Simulation summary

Calculations on the reaction O-H* + HfCp2Cl2 → O-Hf(C5H5)Cl2* + CpH (HfCp2Cl2 = dichlorobis(cyclopentadienyl)hafnium) at a full inhibitor layer of acetic acid (bound by AcOH + OH* → C2H3O2* + H2O; 3.4 per nm²) on amorphous SiO₂ film surface with an areal OH density of 4.1/nm² (1.45 nm² slab cell, gas phase at 10 Pa) with transition-state theory on rev-vdW-DF2//r²SCAN+rVV10 (remark: not checked against measurements; a spectator ligand has slipped on or left its metal; one patch of a glass that a learned potential made; the slab has a lower form; with estimated vibrations) yield a decadic logarithm of the rate coefficient in s⁻¹ for reaction out of the adsorbed state at 250 °C of -21.1. Calculations on the reaction Mo(CO)6 → Mo(CO)5* + CO at a full inhibitor layer of acetylacetone (enol) (bound by Hacac + NH2* → C5H7O2* + NH3; 3.4 per nm²), less one molecule per cell, on a-Si₃N₄ surface bearing 4.3 NH₂ groups and 4.3 NH groups per nm² (1.16 nm² slab cell, gas phase at 10 Pa) with transition-state theory on optB88-vdW//r²SCAN+rVV10 (remark: not checked against measurements; from a constrained structure, not a true saddle; its edge-sharing tetrahedra may be unusually reactive; one patch of a glass that a learned potential made; the slab has a lower form; with estimated vibrations) yield a decadic logarithm of the rate coefficient in s⁻¹ for reaction out of the adsorbed state at 250 °C of -6.7. Calculations on the reaction MoOCl4* + H2 → MoHCl4(OH)* on amorphous Al2O3 with 7.2 OH per nm², carrying the product of MoCl5 → MoCl4* + Cl* (with one of the surface's O pulled off it and onto the Mo in the product's settled form, so that the unit has no bond to the surface) (1.11 nm² slab cell, gas phase at 10 Pa) with transition-state theory on rev-vdW-DF2//r²SCAN+rVV10 (remark: not checked against measurements; one patch of a glass that a learned potential made; the precursor's own reaction is doubtful; the slab has a lower form; with estimated vibrations) yield a decadic logarithm of the rate coefficient in s⁻¹ for reaction out of the adsorbed state at 250 °C of -8.1. Calculations on the reaction [C5H7O2]* + Hf(MeCp)2Me(OMe) → Me* + [C5H7O2]Hf(MeCp)2(OMe)* (Hf(MeCp)2Me(OMe) = methoxo(methyl)bis(methylcyclopentadienyl)hafnium) at a full inhibitor layer of acetylacetone (enol) (bound by Hacac + OH* → C5H7O2* + H2O; 3.3 per nm²), less one molecule per cell, on amorphous HfO₂ film surface with an areal OH density of 6.7/nm² (1.19 nm² slab cell, gas phase at 10 Pa) with transition-state theory on rev-vdW-DF2//r²SCAN+rVV10 (remark: not checked against measurements; one patch of a glass that a learned potential made; with estimated vibrations) yield a decadic logarithm of the rate coefficient in s⁻¹ for reaction out of the adsorbed state at 250 °C of -13.0.